Computed values

According to HSE06 on r2SCAN geometries, a Zn atom (bonded to 4 O; 2.77 Å from the defect) at interstitial H (charge -1; as H on metal; nearest metals Zn at 1.7 Å, Zn at 1.7 Å, Zn at 2.8 Å, Ga at 2.8 Å and Zn at 3.1 Å) in amorphous Ga-Zn-O with Ga:Zn = 1:2 (remark: such values missed their lab check; a learned potential made the glass; usually not the lowest form at this charge) has an electric quadrupole interaction constant C_Q(⁶⁷Zn) of 26.7 MHz.
According to r2SCAN+rVV10//rev-vdW-DF2, PF3-covered Rh(111) (supercell area of 1.01 nm²) (remark: the slab's lower magnetic state isn't used) has an average E_ads at 1.0 adsorbates/nm², negative for exothermic adsorption of -2.27 eV, an average E_ads at 2.0 adsorbates/nm², negative for exothermic adsorption of -2.29 eV, an average E_ads at 3.0 adsorbates/nm², negative for exothermic adsorption of -2.31 eV, an average E_ads at 4.0 adsorbates/nm², negative for exothermic adsorption of -2.33 eV, an average E_ads at 5.0 adsorbates/nm², negative for exothermic adsorption of -2.18 eV and an average E_ads at 6.0 adsorbates/nm², negative for exothermic adsorption of -2.00 eV.
According to LAK ΔSCF on r2SCAN geometries, a Ga atom (neighbours O at 1.85, 1.87 and 1.88 Å; H at 1.61 Å; nearest metal Zn at 2.85 Å; 1.61 Å from the defect) at an O vacancy holding one H (charge -1; as H on metal; the missing O was bonded to 1 Ga and 2 Zn; nearest metals Zn at 1.6 Å, Zn at 1.9 Å, Ga at 2.0 Å, Zn at 2.9 Å and Ga at 3.3 Å) in amorphous In-Ga-Zn oxide (In:Ga:Zn = 1:1:2) (remark: not checked against measurements; a learned potential made the glass; it may ionize in a larger cell; metals trap two of the electrons, and in HSE06 such forms are almost never as stable as charge +1; without the cell's charged background, about 0.2 eV higher per unit of positive charge) has a XPS chemical shift ΔE_b of the Ga 2p level relative to its mean in the defect-free film of -0.16 eV.
At the rev-vdW-DF2 level, Al/Ir-terminated IrAl(110) with one Ir atom 2.3 Å below the surface replaced by Cl (optimized geometry has Cl off its nominal site) (remark: metastable, as the impurity lies over 1 eV lower away from the site) shows a Cl height above the topmost atoms of the clean surface of -1.35 Å, a shift of Cl from its lattice site of 1.00 Å, a r(Cl–nearest Al) of 2.45 Å, a r(Cl–nearest Ir) of 2.48 Å, an AIM atomic charge q_Cl of -0.89 e and a largest shift in a host atom's position of 0.44 Å.
According to transition-state theory on HSE06-D3(BJ)//r2SCAN+rVV10, bis(tert-butylimido)bis(dimethylamido)molybdenum adsorbed on a full inhibitor layer of aniline (bound by aniline + OH* → C6H6N* + H2O; 4.5 per nm²), less one molecule per cell, on amorphous Al2O3 with 7.2 OH per nm² (1.11 nm² cell, gas at 10 Pa) (remark: not checked against measurements; crowded by its periodic images; one patch of a glass that a learned potential made; the slab has a lower form; with estimated vibrations) has a log10(θ) at adsorption-desorption equilibrium for the intact molecule, 250 °C, reactions ignored of -7.9.
According to HSE06-D3(BJ)//r2SCAN+rVV10, the reaction Mo(CO)5* + H2 → Mo(CO)4(H2)* + CO on a-TiO2 (4.1 OH nm⁻²) with adsorbed Mo(CO)5 formed from Mo(CO)6 by release of CO (surface cell area 1.46 nm²) (remark: not checked against measurements; one patch of a glass that a learned potential made; the ligand could probably leave far faster unaided) has an energy barrier with respect to the adsorbed state of 1.09 eV and a saddle-point energy relative to the isolated reactants of 1.00 eV.
At the r2SCAN-D4/SMD//B3LYP-D4 level, acid hydrolysis of the Si–C bond in the low-k organosilicate cluster model Si(CH3)3-CH3 by aqueous H3O⁺ (dissociative mechanism, 3 additional explicit waters, etchant concentration 1 mol/L) (remark: this method missed its lab check; the change with temperature is unreliable; probably too high, as the hydronium must stay beside the bond) shows a log10 of the Eyring rate constant per bond (s⁻¹) at 80 °C and 1 M etchant of -9.9 and a log10 of the Eyring rate constant per bond (s⁻¹) at 160 °C and 1 M etchant of -7.2.
At the r2SCAN+rVV10 level, anatase TiO2 with 1 Be for Ti and 2 Ta for Ti in 8 formula units (lowest arrangement found, stress-free, space group P1) (remark: not checked against measurements) shows an average Ta bond length of 1.966 Å, an effective coordination number of Ta of 5.8, an average Ti bond length of 1.946 Å, an effective coordination number of Ti of 5.9, an average Be bond length of 1.580 Å and an effective coordination number of Be of 3.
According to r²SCAN, Ru segregated at the Σ5 (310)[001] symmetric tilt grain boundary in fcc Cu (substituted for the most compressed Cu atom, one solute atom per 0.81 nm² of grain boundary) (remark: this method missed its lab check) has a solute binding energy relative to a substitutional site in bulk Cu, negative if bound of 0.42 eV.
At the RPBE-D3//r2SCAN+rVV10 level, Si(OEt)4 adsorbed on hydroxylated hexagonal La2O3(0001), with 10.0 OH per nm² (non-dissociative adsorption, θ = 0.83 nm⁻²) (remark: not checked against measurements; one of several forms of this termination; the surface is metastable, as it has a lower form) shows an E_ad (negative values indicate attraction to the surface) of -1.32 eV.
According to transition-state theory on r2SCAN+rVV10, the reaction MoO2Cl2 → MoO2Cl* + Cl* at a full inhibitor layer of 3-hexyne (bound by hexyne + H* → C6H11*; 2.5 per nm²) on amorphous HfO2 with 6.7 OH/nm² (1.19 nm² slab cell, gas phase at 10 Pa) (remark: not checked against measurements; from a constrained structure, not a true saddle; one patch of a glass that a learned potential made; the true top may be higher; with estimated vibrations) has a lg(A/s⁻¹) for the forward reaction of the adsorbed reactant, T = 400 °C of 11.7 and a log k (base 10, k in s⁻¹) for the surface reaction from the adsorbed state at 400 °C of 12.6.
According to ωB97M-V//ωB97X-D3(BJ), the dissociative (e,2e) ionization of gas-phase Os(OH)4 to OH⁺ and neutral Os(OH)3 (remark: not checked against measurements; a ground state's spin is unsure) has a thermochemical threshold at 0 K of 16.06 eV.
At the transition-state theory on r2SCAN+rVV10 level, the reaction P-O + H2 → P-H + H-O of one molecule with one P-O bond in PSG with a cation fraction P/(P + Si) of 1/9 (model Si32P4O74) (one scissile bond (1.55 Å, chosen for a low TS), attacked P center bound to 4 O, leaving-group O to 1 P and 1 Si at 147° to the scissile bond) (remark: not checked against measurements; the glass is a bond-switching model; the highest of 2 saddles; the H passes by way of another atom; a higher saddle may lie on the way; no tunnelling or back reaction) shows a log10 of the frequency factor in s⁻¹ at 25 °C, zero-point term included of 11.8, a log10 of the reaction rate constant k in s⁻¹ at 400 °C, starting from the molecular precursor state beside the bond of -4.1, a log10 per-bond rate (s⁻¹, equilibrated with 1 bar of gas, 400 °C) of -9.2, a log10 of the frequency factor in s⁻¹ at 400 °C, zero-point term included of 11.5, a log10 of the reaction rate constant k in s⁻¹ at 900 °C, starting from the molecular precursor state beside the bond of 2.3 and a log10 per-bond rate (s⁻¹, equilibrated with 1 bar of gas, 900 °C) of -2.5.
According to rev-vdW-DF2//r2SCAN+rVV10, AlMe2Cl adsorbed on hydroxylated β-Ga2O3(010), with 5.8 terminal OH and 5.8 bridging OH per nm² (coverage 0.73 per nm², intact) (remark: not checked against measurements) has a ΔE_ads relative to ½ [Al(CH3)2Cl]2(g) of -1.12 eV.
According to harmonic transition-state theory on RPBE//rev-vdW-DF2, the dissociation of adsorbed MoO2 into adsorbed MoO and O on Mo(321) has a log10(k_1/s⁻¹), forward step, T = 200 °C of 3.7, a log10(k_1/s⁻¹), forward step, T = 300 °C of 5.4, a log10(k_1/s⁻¹), forward step, T = 400 °C of 6.6 and a 300 °C reverse rate constant per site at unit coverages, log10(k/s⁻¹) of 5.3.
According to rev-vdW-DF2, CH3CHC adsorbed on Ir(211) has a q_ads (Bader) of -0.31 e, a ΔWF on adsorption, 1.09 nm² per adsorbate of -0.48 eV and an upper end of the adsorbate's harmonic vibrational spectrum of 3010 cm^-1.
At the RPBE//r2SCAN+rVV10 level, the reaction HfCpCl3 → C5H4Cl3Hf* + H* (by C-H scission; HfCpCl3 = trichloro(cyclopentadienyl)hafnium) on clean Ru(0001) surface (surface cell area 1.01 nm²) (remark: r2SCAN+rVV10 missed its lab check on barriers) shows a saddle-point energy relative to the isolated reactants of 0.70 eV.
According to PBE0-D3(BJ)//ωB97X-D3(BJ), the gas-phase dissociation IrO2Br2 → IrO2Br + Br (remark: not checked against measurements) has a ΔE_diss(0 K) of 1.10 eV.
At the ωB97M-V//ωB97X-D3(BJ) level, gaseous MnCl2 (name: manganese dichloride) shows a Mn 4s contribution to the orbital occupied by the extra electron at the optimized anion geometry of 53 %, a Mn 3d contribution to the orbital occupied by the extra electron at the optimized anion geometry of 43 % and an RMS radius of the excess-electron orbital in the relaxed anion of 1.8 Å.
At the LAK ΔSCF on r2SCAN geometries level, a metal with a share of the trapped electrons at an O vacancy holding one H (charge -1; with two electrons trapped on metals) in amorphous In-Ga-Zn-O (In:Ga:Zn = 5:1:6) (remark: not checked against measurements; a learned potential made the glass; most sites may ionize in a larger cell; most sites are probably less stable than at charge +1) shows a Zn 2p XPS BE shift variability between sites where the probed atom is Zn (1 SD, n = 5) of 0.20 eV.
At the r2SCAN+rVV10 level, the etch step (*Ge)2SiF2 + HF(g) → (*Ge)SiF3 + *GeH (HF breaking the Si-Ge back bond; once the site has reacted with 1 F2) on Si0.5Ge0.5(100)-(2×1), with one F on each dimer atom (at a site where one Si atom starts bonded to F at 1.58, F at 1.59, Ge at 2.37, Ge at 2.37 Å, 1.22 nm² cell) (remark: not checked against measurements; one random arrangement of the alloy) shows an adsorption energy E_ads prior to reaction, with negative values for exothermic adsorption of -0.54 eV and an energy of reaction, separated reactants to product of -1.13 eV.
At the LDA on r2SCAN+rVV10 geometries level, a 180° ferroelectric domain wall lying in the (31-40) plane of wurtzite CdS (kinked IDB*, kink spacing 3½ cells, migrating by kink motion, +3% biaxial strain perpendicular to the polar axis) (remark: not checked against measurements) shows a domain wall formation energy per unit area of 106 mJ/m² and a barrier to domain-wall propagation by one step, whole wall moving together of 38.0 mJ/m².
At the r²SCAN level, the Ti atom adsorbed on the Si/Ti-terminated (001) surface of C49 TiSi2 (ideal truncation of the bulk crystal) (remark: this method missed its lab check on pure metals' adatoms; its lowest form is Ti on Si's site plus Si adatom; uses lower magnetic states in which it wasn't relaxed; this ideal face wouldn't be stable in equilibrium) shows a migration energy barrier in the [100] direction of 1.34 eV, a diffusion activation energy Q = E_f + E_m along [100], stoichiometric crystal at 300 °C of 2.94 eV and an E‡ for migration parallel to [100], relative to the unreconstructed defect configuration of 0.77 eV.
According to r2SCAN+rVV10, rutile TiO2 with 1 Sn for Ti in 8 formula units ((101) film clamped to the lattice of IrO2, space group P-1, the ideal rutile cell's axes) (remark: not checked against measurements; for one orientation of the dopants) has a unit cell parameter a of 4.638 Å, a b-axis lattice constant of 4.474 Å, a lattice parameter c of 2.995 Å, a V/Z of 31.07 Å3 and a maximum absolute deviation of the lattice angles α, β, γ from 90° of 1.0 deg.